{"formula": "rhombohedral VO3", "sg": "R-3m", "xc": "GGA-PBEsol", "theoretical electronic band gap [eV]": 0.0}
{"formula": "tetragonal Sc2S", "sg": "P4/nmm", "case": "+0.75% biaxial strain in the (100) plane", "xc": "r²SCAN", "remark": "without LO-TO splitting", "highest-frequency Γ mode without LO–TO splitting [cm^-1]": 343}